DFT results

compound; system; theory; Bader charge of the reacting Ti atom at the transition state [e]; Bader charge of the reacting N atom at the transition state [e]; Bader charge of the reacting S atom at the transition state [e]; Bader charge of the reacting H atom at the transition state [e]
clean TiN (100) facet; "reaction OctSH → C8H17S* + H* (by S-H scission, with the H going to the surface's N; OctSH = 1-octanethiol), 1.78 nm² cell"; r²SCAN+rVV10; 1.85; -1.75; -0.43; 0.28